{"formula": "monoclinic barium bismuthate", "sg": "C2/m", "case": "+1.5% [001] uniaxial strain", "xc": "HSE06 hybrid DFT", "length of lattice vector a [Å]": 10.63, "unit-cell parameter b [Å]": 6.102, "unit-cell parameter c [Å]": 6.275, "ρ [g cm⁻³]": 7.929, "avg. NN distance rNN [Å]": 2.251, "shortest O nearest-neighbour distance [Å]": 2.107, "lab value": "BaBiO3 (perovskite, C2/m): a = 4.354 Å (pseudo-cubic cell parameter of monoclinic crystal, powder x-ray diffraction, on the paper's own axes); unstrained BaBiO3 (orthorhombic): density = 7.88 g/cm³"}
{"formula": "orthorhombic germyl chloride", "sg": "Cmc2_1", "xc": "HSE06+D3", "cell volume per atom [Å3/atom]": 17.0}
{"formula": "KBiSn2O6", "sg": "R3", "xc": "LDA+U", "hole conductivity effective mass (directional harmonic mean) [mₑ]": 1.850}
{"formula": "trigonal Ga2In2N3As", "sg": "P3m1", "case": "-0.8% [0001] uniaxial strain", "xc": "DFT (PBEsol)", "cell volume per atom [Å3/atom]": 15.9}
{"formula": "tetragonal Hf-Sc-Rh compound Hf5ScRh4", "sg": "P4/mmm", "xc": "PET-OMat-S (machine-learned potential)", "C44 [GPa]": 48.86, "Poisson's ratio (Voigt–Reuss–Hill average)": 0.381}
{"formula": "tetragonal niobium molybdenum germanide Nb4MoGe3", "sg": "I4/mcm", "xc": "HSE06 hybrid DFT", "electronic DOS in a window of about ±0.4 eV centered on the Fermi energy [states/eV per atom]": 0.461}
{"formula": "copper aluminate spinel", "xc": "HSE12", "magnetic moment per atom [μB per atom]": 0.14}
{"formula": "Y5FeAg4", "sg": "P4/mmm", "xc": "MACE-MPA-0 (machine-learned potential)", "bulk modulus K [GPa]": 63}
{"formula": "LiMnSb", "sg": "P4/nmm", "xc": "HSE06 hybrid DFT", "remark": "not the ground state; doubtful: it includes the strain energy of another functional's geometry", "E_f [eV atom⁻¹]": -0.38}
{"formula": "monoclinic Pt2WS3Se3", "sg": "Cm", "xc": "rev-vdW-DF2", "cell volume per atom [Å3/atom]": 19.7}
{"formula": "tetragonal Cu2AgPSe4", "sg": "I-42m", "xc": "DFT-LDA", "E_f [eV atom⁻¹]": -0.02}
{"formula": "orthorhombic AlB4N3P2", "sg": "Fmm2", "xc": "DFT-LDA", "hole conductivity effective mass (directional harmonic mean) [mₑ]": 0.722}